With LDA, we obtain for rhombohedral MgB(11-20) surface (space group R-3m, No. 166) (9.4 Å thick film) (remark: doubtful) a density of electronic states g(E) within roughly 0.2 eV on either side of the Fermi level of 0.335 states/eV per atom.
With r2SCAN, we obtain for the (110) surface of V9Mo2 (space group C2/m) (11.9 Å film) a density of electronic states g(E) within roughly 0.2 eV on either side of the Fermi level of 1.281 states/eV per atom.
Calculations on Ca4Ag2ZnGa (space group R-3m) with HSE06 yield a density of electronic states g(E) within roughly 0.2 eV on either side of the Fermi level of 0.429 states/eV per atom.
Calculations on triclinic ordered Zr0.5Ti0.5Si2(010) surface (space group P-1, No. 2) (10.0 Å thick film) with HSEsol yield a density of electronic states g(E) within roughly 0.2 eV on either side of the Fermi level of 0.331 states/eV per atom.
With rev-vdW-DF2, we obtain for hexagonal LaScCu4(10-10) surface (space group P6/mmm, No. 191) (11.0 Å thick film) a density of electronic states g(E) within roughly 0.2 eV on either side of the Fermi level of 0.773 states/eV per atom.
With PBEsol, we obtain for hexagonal La6IrSn2 (space group P-62m, No. 189) a density of electronic states g(E) within roughly 0.2 eV on either side of the Fermi level of 1.264 states/eV per atom, a Voigt–Reuss–Hill shear modulus of 19.06 GPa, a polycrystalline Young's modulus (Hill) of 51.17 GPa, an elastic stiffness constant C11 of 78.04 GPa, an elastic stiffness constant C12 of 45.93 GPa and an elastic stiffness constant C13 of 42.99 GPa.
Calculations on tetragonal VNi2Zn(110) surface (space group P4/mmm, No. 123) (5.4 Å thick film) with r2SCAN yield a density of electronic states g(E) within roughly 0.2 eV on either side of the Fermi level of 0.789 states/eV per atom.
Calculations on tetragonal MgNiSi(100) surface (space group P4/nmm, No. 129) (5.8 Å thick film) with HSE06 (remark: doubtful) yield a density of electronic states g(E) within roughly 0.2 eV on either side of the Fermi level of 0.335 states/eV per atom.
With PBEsol, we obtain for tetragonal Ir5ZnAl4(110) surface (space group P4/mmm, No. 123) (8.4 Å thick film) a density of electronic states g(E) within roughly 0.2 eV on either side of the Fermi level of 0.520 states/eV per atom.
Calculations on hexagonal DyAgPb (space group P63mc, No. 186) with PBEsol (remark: doubtful) yield a density of electronic states g(E) within roughly 0.2 eV on either side of the Fermi level of 2.361 states/eV per atom.
With vdW-DF2, we obtain for monoclinic Pd5Se (space group C2/m, No. 12) a density of electronic states g(E) within roughly 0.2 eV on either side of the Fermi level of 0.766 states/eV per atom.
Calculations on hexagonal CaY3 (space group P63/mmc, No. 194) with MGGAC yield a density of electronic states g(E) within roughly 0.2 eV on either side of the Fermi level of 2.086 states/eV per atom.
Calculations on a (100) film of MnAu3 (about 8 Å thick, with Ag for the outermost Au) with HSE06 yield a density of electronic states g(E) within roughly 0.2 eV on either side of the Fermi level of 0.358 states/eV per atom and a maximum site-projected spin moment of 4.566 μ_B.
With r2SCAN, we obtain for tetragonal RhPd4Ni4(110) surface (space group I4/mmm, No. 139) (11.2 Å thick film) a density of electronic states g(E) within roughly 0.2 eV on either side of the Fermi level of 1.004 states/eV per atom and a maximum site-projected spin moment of 1.090 μ_B.
Calculations on tetragonal Ir4Zn5 (space group I4/mmm, No. 139) with HSEsol yield a density of electronic states g(E) within roughly 0.2 eV on either side of the Fermi level of 0.411 states/eV per atom.
With r2SCAN+rVV10, we obtain for orthorhombic Ti3W4(010) surface (space group Fmm2, No. 42) (11.3 Å thick film) a density of electronic states g(E) within roughly 0.2 eV on either side of the Fermi level of 1.181 states/eV per atom.
Calculations on the (11-20) surface of CaYTeSe (space group R3m) (6.3 Å film) with r2SCAN yield a density of electronic states g(E) within roughly 0.2 eV on either side of the Fermi level of 0.464 states/eV per atom.
With EV93, we obtain for tetragonal La4YIn5 (space group P4/mmm, No. 123) a density of electronic states g(E) within roughly 0.2 eV on either side of the Fermi level of 0.537 states/eV per atom.
Calculations on monoclinic HfPtSi(010) surface (space group P21/m, No. 11) (3.9 Å thick film) with PBEsol yield a density of electronic states g(E) within roughly 0.2 eV on either side of the Fermi level of 0.554 states/eV per atom.
With PBEsol, we obtain for tetragonal HfPtNiZn (space group I-4m2, No. 119) a density of electronic states g(E) within roughly 0.2 eV on either side of the Fermi level of 0.401 states/eV per atom, a mean Fermi velocity ⟨vF⟩ of 2.650 10⁵ m/s, a Voigt–Reuss–Hill shear modulus of 47.93 GPa, a polycrystalline Young's modulus (Hill) of 132.4 GPa, an elastic stiffness constant C11 of 200.4 GPa and an elastic stiffness constant C12 of 174.6 GPa.
With PBEsol, we obtain for Pt2Ni (space group I4/mmm) a density of electronic states g(E) within roughly 0.2 eV on either side of the Fermi level of 1.530 states/eV per atom, a mean Fermi velocity ⟨vF⟩ of 3.446 10⁵ m/s, a spin polarization ratio near the Fermi energy of -34.63 %, a maximum site-projected spin moment of 0.758 μ_B and an orbital moment m_orb of the most strongly magnetic element of 0.021 μ_B.
Calculations on TiNbMoAl (space group P4mm) with HSE06 yield a density of electronic states g(E) within roughly 0.2 eV on either side of the Fermi level of 0.323 states/eV per atom and a mean Fermi velocity ⟨vF⟩ of 3.312 10⁵ m/s.
Calculations on hexagonal Mg3PdGa2Al3 (space group P-62m, No. 189) with r2SCAN+rVV10 yield a density of electronic states g(E) within roughly 0.2 eV on either side of the Fermi level of 0.339 states/eV per atom.
Calculations on monoclinic CsCo3O6 (space group C2/m, No. 12) with r2SCAN+rVV10 yield a density of electronic states g(E) within roughly 0.2 eV on either side of the Fermi level of 0.493 states/eV per atom, a spin polarization ratio near the Fermi energy of -99.68 % and a maximum site-projected spin moment of 0.548 μ_B.
With PBEsol, we obtain for tetragonal CoPtCu2 (space group I-4m2, No. 119) a density of electronic states g(E) within roughly 0.2 eV on either side of the Fermi level of 1.012 states/eV per atom, a mean Fermi velocity ⟨vF⟩ of 2.595 10⁵ m/s, a spin polarization ratio near the Fermi energy of -67.18 % and a maximum site-projected spin moment of 1.703 μ_B.
With r2SCAN+D3(BJ), we obtain for monoclinic Ca2ZnGa6(110) surface (space group C2/m, No. 12) (10.1 Å thick film) a density of electronic states g(E) within roughly 0.2 eV on either side of the Fermi level of 0.340 states/eV per atom.
With HSE06, we obtain for the (010) surface of PtPd5 (space group C2/m) (12.4 Å film) a density of electronic states g(E) within roughly 0.2 eV on either side of the Fermi level of 1.258 states/eV per atom.
Calculations on a film with its surfaces parallel to the (110) planes of ScPt2In (thickness ≈ 7 Å) with HSE12s+SOC yield a density of electronic states g(E) within roughly 0.2 eV on either side of the Fermi level of 0.306 states/eV per atom.
Calculations on hexagonal Zr3Rh2AuAl3 (space group P-62m, No. 189) with r2SCAN yield a density of electronic states g(E) within roughly 0.2 eV on either side of the Fermi level of 0.329 states/eV per atom.
Calculations on tetragonal TiRh5Ga4(110) surface (space group P4/mmm, No. 123) (4.2 Å thick film) with r2SCAN yield a density of electronic states g(E) within roughly 0.2 eV on either side of the Fermi level of 0.628 states/eV per atom.
With PBEsol, we obtain for the (100) surface of Ru3Rh (space group Imm2) (4.0 Å film) a density of electronic states g(E) within roughly 0.2 eV on either side of the Fermi level of 1.831 states/eV per atom.
With HSE06, we obtain for a film with its surfaces parallel to the (110) planes of YInBi2 (thickness ≈ 9 Å) (remark: doubtful) a density of electronic states g(E) within roughly 0.2 eV on either side of the Fermi level of 0.303 states/eV per atom.